Calculated properties

In (I4/mmm) | r2SCAN | D_calc 7.236 g/cc | mean nearest-neighbour distance 3.315 Å | shortest interatomic contact 3.315 Å [observed: density 7.31 g/cm³ (distorted ccp)]
Ga6P5N (P31m, trigonal) | PBEsol | D_calc 4.429 g/cc | mean nearest-neighbour distance 2.184 Å | cell parameter a 6.444 Å | c 6.122 Å | average nearest-neighbor distance around N (CN = 4) 1.995 Å | average nearest-neighbor distance around P (CN = 4) 2.351 Å
IrNi2Pt2Al5 (Cm, monoclinic) | PBEsol | D_calc 9.672 g/cc | mean nearest-neighbour distance 2.486 Å | cell parameter a 12.07 Å | unit-cell edge length b 4.021 Å | c 6.972 Å | conventional unit-cell parameter β 122.1 deg
InGa2AlO6 (R3, rhombohedral) | PBEsol | D_calc 6.168 g/cc | mean nearest-neighbour distance 1.937 Å | cell parameter a 5.078 Å | c 13.64 Å | average nearest-neighbor distance around Ga (CN = 6) 2.022 Å | average nearest-neighbor distance around In (CN = 6) 2.174 Å
Ge3Sn2SiN8 (R-3m, rhombohedral) | PBE | D_calc 6.401 g/cc | mean nearest-neighbour distance 1.986 Å | cell parameter a 6.032 Å | c 14.71 Å | average nearest-neighbor distance around Si (CN = 4) 1.951 Å | average nearest-neighbor distance around Sn (CN = 4) 2.070 Å
SiGe3S4Se4 (P1, triclinic) | LDA | D_calc 4.064 g/cc | mean nearest-neighbour distance 2.229 Å | cell parameter a 6.040 Å | unit-cell edge length b 6.062 Å | c 7.807 Å | average nearest-neighbor distance around Ge (CN = 4) 2.304 Å
Ta4SiC3 (Pm-3m) | PBE | D_calc 12.92 g/cc | mean nearest-neighbour distance 2.330 Å | cell parameter a 4.661 Å | average nearest-neighbor distance around C (CN = 6) 2.330 Å | average nearest-neighbor distance around Si (CN = 6) 2.330 Å
PdPtGeSi (Cm) | LDA | D_calc 11.08 g/cc | mean nearest-neighbour distance 2.427 Å | cell parameter a 12.03 Å | unit-cell edge length b 7.168 Å | c 5.593 Å | conventional unit-cell parameter β 90.15 deg